Computed values

Formula & Space group & Functional & Remark & Result \\
\hline
cubic BeHg$_3$S$_4$ & P$\bar{4}$3m & revTPSS & - & hole eff. mass (directional harmonic avg.) 0.893 m0 \\
monoclinic Bi$_2$Si$_2$O$_7$ & C2/m & r²SCAN & - & hole eff. mass (directional harmonic avg.) 0.930 m0 \\
BaSeAsPO8 & Cm & HSE & doubtful & hole eff. mass (directional harmonic avg.) 1.872 m0 \\
ZrSnS4 & P21 & GGA-PBEsol & - & hole eff. mass (directional harmonic avg.) 1.172 m0; modulus of rigidity (Hill average) 28.80 GPa; aggregate Young's modulus Y (VRH) 76.88 GPa; ν$_H$ 0.335; longitudinal wave velocity of the polycrystalline aggregate 5.152 km/s \\